Simulation summary

formula; space group; method; volume-normalised absorption cross-section of a small spherical particle in water over 400–700 nm [μm²/μm³]; volume-normalised absorption cross-section of a small spherical particle in water over 700–1350 nm [μm²/μm³]
Ba2Cu12Zn5; R-3m, No. 166; DFT (r2SCAN); 23; 2.9
NbNiAuAl; P4mm, No. 99; DFT (r2SCAN); 15; 7.1
La2RhPt6B; R-3m, No. 166; DFT (r2SCAN); 17; 4.7
LaPdAuZn; R3m; DFT (r2SCAN); 23; 5.3
Ba2CuAu6In; C2/m; DFT (r2SCAN); 27; 6.0
Ti2VPt; P42/mmc; DFT (r2SCAN); 15; 2.9
TaNbMoMn; F-43m, No. 216; DFT (r2SCAN); 8.3; 4.6
CrMnAs; F-43m; DFT (r2SCAN); 11; 11
MgRh6Si4; P-6m2, No. 187; DFT (r2SCAN); 15; 4.9
SrIrZn2Ga; P4/mmm, No. 123; DFT (r2SCAN); 8.3; 2.8
ScNiAl4; Cmcm, No. 63; DFT (r2SCAN); 11; 4.2
Au3In; I4/mmm, No. 139; DFT (r2SCAN); 20; 2.4
CuAuGa; Ama2; DFT (r2SCAN); 16; 3.3
Sc2CoAu; P4/mmm, No. 123; DFT (r2SCAN); 17; 9.8
Y4Cu3Bi8; P-4m2, No. 115; r²SCAN+rVV10; 14; 5.9
Mg3Pd12Bi; P4/mmm; DFT (r2SCAN); 15; 4.6
BiAlTaO6; P312, No. 149; DFT (r2SCAN); 13; 5.5
U2Ti; P6/mmm, No. 191; DFT (r2SCAN); 7.5; 2.4
LaNi2Zn9; I41/amd; DFT (r2SCAN); 15; 4.5
LaScSi4; Pbam, No. 55; DFT (r2SCAN); 16; 4.2
Ba2CmReO6; Fm-3m; DFT (r2SCAN); 4.7; 0.83
LaVB4; P6/mmm; DFT (r2SCAN); 13; 3.7
Sc6Sn2P; P-62m; DFT (r2SCAN); 18; 6.0
AsN2Se2; C2/m, No. 12; r²SCAN+rVV10; 4.9; 7.8